Within transition-state theory on RPBE//r2SCAN+rVV10, the reaction O-ZrCl3* + H2O → O-ZrCl2(OH)* + HCl (co-reactant's ligand exchange; following O-H* + ZrCl4 → O-ZrCl3* + HCl; the grafted Zr is bonded to one O and two OH of the surface) on hydroxylated α-Al2O3(0001), with 15.3 bridging OH per nm² (1.37 nm² cell) (remark: r2SCAN+rVV10 missed its lab check on barriers; this method's largest rise lies between other states) is found to have a log10 of the rate constant of crossing the barrier in s⁻¹ (from the adsorbed state, 300 °C) of 8.9 and a log10 of the rate constant of crossing the barrier in s⁻¹ (from the adsorbed state, 400 °C) of 9.6.

The reaction OMe* + H* → MeOH (ligand's removal by adsorbed hydrogen; following MeOH → OMe* + H*) on bare Pt(111) facet (periodic surface cell, 1.07 nm²) was studied in transition-state theory on rev-vdW-DF2//r2SCAN+rVV10 (remark: not checked against measurements; its electronic state is in doubt), where its log10 of the rate constant of crossing the barrier in s⁻¹ (100 °C) equals 9.3, its log10 of the rate constant of crossing the barrier in s⁻¹ (200 °C) equals 10.0, its log10 of the rate constant of crossing the barrier in s⁻¹ (300 °C) equals 10.4 and its log10 of the rate constant of crossing the barrier in s⁻¹ (400 °C) equals 10.8.

Within transition-state theory on RPBE//r2SCAN+rVV10, the ligand transfer F* + AlCl(CH3)2 → Cl* + AlF(CH3)2, which hands Cl to a top Al atom (originally bonded to 5 F) on α-AlF3(11-20) (1.39 nm² cell) (remark: r2SCAN+rVV10 missed its lab check on barriers; a higher saddle may lie on the way; a lower path may exist; the products lie above the transition state) is found to have a log10 of the rate constant of crossing the barrier in s⁻¹ (from the adsorbed state, 150 °C) of 7.7, a log10 of the rate constant of crossing the barrier in s⁻¹ (from the adsorbed state, 250 °C) of 8.5 and a log10 of the rate constant of crossing the barrier in s⁻¹ (from the adsorbed state, 350 °C) of 9.1.

The reaction Ga(C2H5)3(g) → Ga(C2H5)2* + C2H5* (dissociative adsorption; Ga(C2H5)2 goes to the As atom and C2H5 to the Ga atom) at two bonded surface atoms (bare Ga and bare As) on clean GaAs(111)A-2×2 (1.66 nm² cell) was studied in transition-state theory on ωB97M-V//r2SCAN+rVV10 (remark: r2SCAN+rVV10 missed its lab check on barriers), where its log10 of the rate constant of crossing the barrier in s⁻¹ (from the adsorbed state, 400 °C) equals 10.6, its log10 of the rate constant of crossing the barrier in s⁻¹ (from the adsorbed state, 550 °C) equals 10.8 and its log10 of the rate constant of crossing the barrier in s⁻¹ (from the adsorbed state, 700 °C) equals 11.0.

Within transition-state theory on HSE06-D3(BJ)//r2SCAN+rVV10 with a CCSD(T) cluster correction, the reaction O-H* + BCl3 + H2O → O-BCl2* + HCl + H2O (first ligand exchange) on hydroxylated α-cristobalite SiO2(101) (single silanols, 4.9 OH/nm²) (slab area 1.63 nm² per cell) (remark: r2SCAN+rVV10 missed its lab check on barriers; the products lie above the transition state) is found to have a log10 of the rate constant of crossing the barrier in s⁻¹ (from an intermediate, 100 °C) of 7.7, a log10 of the rate constant of crossing the barrier in s⁻¹ (from an intermediate, 200 °C) of 9.1, a log10 of the rate constant of crossing the barrier in s⁻¹ (from an intermediate, 300 °C) of 9.9 and a log10 of the rate constant of crossing the barrier in s⁻¹ (from an intermediate, 400 °C) of 10.6.

Within transition-state theory on rev-vdW-DF2//r2SCAN+rVV10, the reaction MeOH → OMe* + H* (dissociative adsorption) on bare monoclinic WO3(001) (1.08 nm² cell) (remark: r2SCAN+rVV10 missed its lab check on barriers; the saddle may be that of another motion) is found to have a log10 of the rate constant of crossing the barrier in s⁻¹ (from the adsorbed state, 400 °C) of 4.5.

The reaction In(CH3)2* + H* → InCH3* + CH4(g) (elimination from an adsorbed fragment; the group's CH3 leaves with the other site's H) at two bonded surface atoms (Ga-H and N-In(CH3)2) on otherwise clean GaN(10-10) surface (periodic surface cell, 1.32 nm²) was studied in transition-state theory on rev-vdW-DF2//r2SCAN+rVV10 (remark: not checked against measurements; the surface rearranged as it relaxed), where its log10 of the rate constant of crossing the barrier in s⁻¹ (700 °C) equals 2.5, its log10 of the rate constant of crossing the barrier in s⁻¹ (900 °C) equals 4.4 and its log10 of the rate constant of crossing the barrier in s⁻¹ (1100 °C) equals 5.8.

Within transition-state theory on HSE06-D3(BJ)//r2SCAN+rVV10, the reaction O-Hf(C5H5)(NMe2)2* + H2O → O-Hf(C5H5)(NMe2)(OH)* + HNMe2 (co-reactant's ligand exchange; following O-H* + HfCp(NMe2)3 → O-Hf(C5H5)(NMe2)2* + HNMe2; the grafted Hf is bonded to two O of the surface) on non-crystalline InGaZnO4 with 6.9 surface OH per nm² (periodic surface cell, 1.16 nm²) (remark: r2SCAN+rVV10 missed its lab check on barriers; a higher saddle may lie on the way; a lower path may exist; one patch of a glass that a learned potential made; the products lie above the transition state; the saddle may be that of another motion) is found to have a log10 of the rate constant of crossing the barrier in s⁻¹ (from the adsorbed state, 400 °C) of 8.6.